DFT results

Calculations on the reaction IrCp(CO)2* → IrCp(CO)* + CO* on Ir(111) precovered with 5.6 NH per nm² (1.61 nm² cell) with harmonic transition-state theory on r²SCAN+rVV10//rev-vdW-DF2 (remark: the same calculation in rev-vdW-DF2 missed its lab check on clean surfaces' barriers; the layer has a lower arrangement that the search missed; counts from the reactant's rearranged layer; the top may be too high, as its layer is in a higher form than the reactant's; the search may have missed a lower arrangement of the layer; may be too fast, as any rise to the separated fragments isn't counted) yield a log10 of the reaction probability per collision from the gas (300 °C, if the layer doesn't block it) of 0.0. Calculations on migration of the O interstitial in Ta$_{2}$C (P$\bar{3}$m1) (slowest direction, parallel to [001]) with RPBE + harmonic transition-state theory on rescaled r²SCAN geometries and vibrations (remark: not checked against measurements; one saddle of the network is mostly a move of host atoms, with an assumed prefactor) yield a log10 of the diffusivity in m²/s (100 °C) of -63.2, a log10 of the diffusivity in m²/s (400 °C) of -37.3, a log10 of the diffusivity in m²/s (800 °C) of -25.4, an activation energy of diffusion (Arrhenius slope at 400 °C) of 4.30 eV and a log10 of the diffusion prefactor D0 in m²/s (400 °C) of -5.1. With r²SCAN, we obtain for interstitial W in zinc-blende GaAs (F-43m) (net spin 2 μB at charge +2 and 1 μB at charge +1) a mass-weighted displacement ΔQ between the charge states (+2/+1) of 2.95 amu^½ Å and a largest displacement of an atom between the charge states (+2/+1) of 0.13 Å. Calculations on the Ge$_\text{Al}$–Ge$_\text{Al}$ pair in alpha-Al$_{2}$O$_{3}$ (R$\bar{3}$c) (charge -1, spin 1/2, about C1 symmetry, nucleus: Ge with 6 O at 2.05 to 2.31 Å, part of the defect, 3.43 Å from the atom with the most spin) with PBEsol on HSE06 geometries (remark: this charge is never the stable one) yield a quadrupole coupling eQVzz/h of ⁷³Ge of -20.1 MHz and a net spin on the atom (in its Voronoi cell) of 0.004 electrons. Calculations on the etch step (*C)2CH2 + H(g) → (*C)CH3 + *C• (H• breaking the C-C back bond; once the site has reacted with 1 H2) on H-saturated diamond(111) surface with each top C bearing one H (cell area 0.88 nm²) with r²SCAN+rVV10 (remark: not checked against measurements; its electronic state is in doubt) yield a reaction energy (from the separated reactants to the product) of -1.49 eV. With r²SCAN with semicore states, we obtain for an In atom (bonded to 6 O at 2.13 to 2.60 Å) in In-Ga-O in the amorphous phase (In:Ga at. ratio 1:5) (non-defective cell, melt-quench realization 6) (remark: such values missed their lab check, which had only other elements; a learned potential made the glass) a quadrupole coupling C_Q of ¹¹⁵In of -199 MHz. Calculations on a single iron adatom at an A-type step, with its square microfacet, on Ru(0001) with GGA-PBEsol (remark: the same calculation in r2SCAN+rVV10 missed its lab check on metal adatoms) yield an adsorption energy at the step's foot, from the free atom (negative if bound) of -5.743 eV. Calculations on the F$_\text{N}$–Al$_\text{Ga}$ pair in GaN (charge state 0) with r²SCAN (remark: such values missed their lab check) yield an initial-state N 1s binding-energy shift from the perfect crystal (one atom 3.7 Å from the defect's centre) of 0.09 eV, an initial-state N 1s binding-energy shift from the perfect crystal (one atom 3.9 Å from the defect's centre) of -0.22 eV, an initial-state N 1s binding-energy shift from the perfect crystal (one atom 4.4 Å from the defect's centre) of 0.34 eV, an initial-state N 1s binding-energy shift from the perfect crystal (one atom 4.6 Å from the defect's centre) of -0.18 eV and an initial-state N 1s binding-energy shift from the perfect crystal (one atom 4.7 Å from the defect's centre) of -0.28 eV.